First-principles data

formula  space group  case  theory  remark  result
W$_2$O$_3$I$_2$Br$_2$  P1  -  LDA  doubtful: it includes the strain energy of another functional's geometry  formation energy -1.54 eV per atom
RbNbS3  Cmc21  (110) surface, 12.2 Å film  PBEsol  -  ionization potential 4.56 eV
Ga4AlAsSb4  Cm  neutral Sb-on-Ga antisite (site 2 of 4), 30-atom cell  GW (G0W0@HSE06)  doubtful: the k-points may have missed a band edge, or a crossing of bands  calculated widest gap near the Fermi level 0.508 eV; calculated gap between filled and empty levels 0.508 eV
Sn$_4$TeS$_7$  P3m1  2D sheet, thickness 1 layer  HSE06+D3  -  cleavage energy 0.20 J/m²
Ti$_3$WMo$_2$B$_4$ (titanium tungsten molybdenum boride)  Amm2  neutral Mo antisite on the Ti site (10-fold site), 30 atoms per supercell, pure elements as reference  HSE06  doubtful: it includes the strain energy of another functional's geometry  formation energy 0.00 eV
AgNCO  P2$_1$/m  -  TM  -  calculated widest gap near the Fermi level 2.996 eV; calculated gap between filled and empty levels 2.996 eV
Ga$_3$NAs$_2$  Pmm2  neutral As-site vacancy (site 1 of 3), supercell size: 24 atoms  PBE0  doubtful  net spin moment of the cell 0.000 μB; largest spin moment on one atom 0.000 μB
Co6BSi2  P-62m  neutral Co-on-Si antisite, 27-atom cell  PBEsol+DMFT  -  largest lasting moment of a d shell in the paramagnet 0.574 μB; largest instantaneous moment of a d shell 1.546 μB